First-principles data

Crystal, Symmetry, Case, Method, Remark, Result
C₄H₄CaO₆, "C2/c, no. 15", self-trapped electron, r2SCAN+rVV10, -, trapping energy E_trap 1.18 eV; level position below the CBM 2.95 eV; strain energy of the distorted lattice 1.77 eV; hopping energy barrier E_hop 0.56 eV
baghdadite (ZrCa₃Si₂O₉), -, self-trapped hole, r²SCAN, -, trapping energy E_trap 0.93 eV; level position above the VBM 2.49 eV; strain energy of the distorted lattice 1.56 eV
Zn₂SrAs₂, "P-3m1, no. 164", self-trapped hole, r²SCAN, no self-trapped carrier was found, trapping energy E_trap 0.00 eV
Bi₂La₄O₉, "P1, no. 1", self-trapped electron, r²SCAN, -, trapping energy E_trap 0.72 eV; level position below the CBM 2.12 eV; strain energy of the distorted lattice 1.40 eV
high-temperature monoclinic BiPO₄, -, self-trapped electron, r²SCAN, -, trapping energy E_trap 0.85 eV; level position below the CBM 2.39 eV; strain energy of the distorted lattice 1.54 eV; hopping energy barrier E_hop 0.56 eV
Bi2ZnZrO6, R3, self-trapped hole, r²SCAN, -, trapping energy E_trap 0.51 eV; level position above the VBM 1.24 eV; strain energy of the distorted lattice 0.73 eV
Mg₃As₂, "Ia-3, no. 206", self-trapped electron, r²SCAN, no self-trapped carrier was found, trapping energy E_trap 0.00 eV
half-Heusler RuVSb, -, self-trapped electron, r²SCAN, no self-trapped carrier was found, trapping energy E_trap 0.00 eV